## BiNa3 [P-3c1, trigonal], Ge substitutional on Bi (Ge_{Bi}), 1 in 6
SCAN+rVV10 results
remark: doubtful: the moment doesn't fit the electron count, so bands are partly filled on this k-mesh
net spin magnetic moment per cell: 1.111 Bohr magnetons
maximum local spin moment: 0.260 Bohr magnetons

## AgKF4 [I4/mcm, tetragonal], O substitutional on F (O_{F}), 12.5% O
PBEsol results
net spin magnetic moment per cell: 1 Bohr magnetons
maximum local spin moment: 0.783 Bohr magnetons

## double perovskite NbAlSr2O6, Se substitutional on Al (Se_{Al}), 1 in 4
PBEsol results
remark: doubtful
net spin magnetic moment per cell: 0.332 Bohr magnetons
maximum local spin moment: 0.065 Bohr magnetons

## K2H2MnOF5 [P21/m, monoclinic], S substitutional on O (S_{O}), 1 in 4
r2SCAN+rVV10 results
remark: not the ground state
net spin magnetic moment per cell: 16 Bohr magnetons
maximum local spin moment: 3.434 Bohr magnetons

## stannite-type CdCu2GeTe4, Mn substitutional on Cu (Mn_{Cu}), 1 in 8
r2SCAN results
remark: doubtful: the moment doesn't fit the electron count, so bands are partly filled on this k-mesh
net spin magnetic moment per cell: 4.37 Bohr magnetons
maximum local spin moment: 4.386 Bohr magnetons

## CaF2 [P-62m, hexagonal], neutral H at an interstitial site (H_{i}), 27-atom cell
r2SCAN results
net spin magnetic moment per cell: 1 Bohr magnetons

## SiO2 [P1, triclinic], Fe substitutional on Si (Fe_{Si}) (site 4 of 4), 1 in 8
PBEsol results
net spin magnetic moment per cell: 4 Bohr magnetons
maximum local spin moment: 2.860 Bohr magnetons

## Ni5Ba6O15 [R32, rhombohedral], Ca substitutional on Ba (Ca_{Ba}) (8-fold site), 1 in 6
MS1 results
net spin magnetic moment per cell: 2 Bohr magnetons
maximum local spin moment: 1.651 Bohr magnetons

## Ga3As2Sb [R3, rhombohedral], neutral Ga vacancy defect (Vac_{Ga}) (site 4 of 4), 24-atom cell
mBEEF results
remark: doubtful: the moment doesn't fit the electron count, so bands are partly filled on this k-mesh
net spin magnetic moment per cell: 1.518 Bohr magnetons
maximum local spin moment: 0.178 Bohr magnetons

## antifluorite Li2O, Mn substitutional on Li (Mn_{Li}), 1 in 32
r2SCAN+rVV10 results
remark: doubtful
net spin magnetic moment per cell: 4 Bohr magnetons

## In2ScNaCl6 [R3, rhombohedral], Mg substitutional on In (Mg_{In}) (site 2 of 2), 1 in 8
HLE17 results
net spin magnetic moment per cell: 1 Bohr magnetons
maximum local spin moment: 0.293 Bohr magnetons

## InOsBa2O6 [Fm-3m, cubic], Sr substitutional on Ba (Sr_{Ba}), 1 in 8
r2SCAN+rVV10 results
remark: not the ground state
net spin magnetic moment per cell: 12 Bohr magnetons
maximum local spin moment: 1.588 Bohr magnetons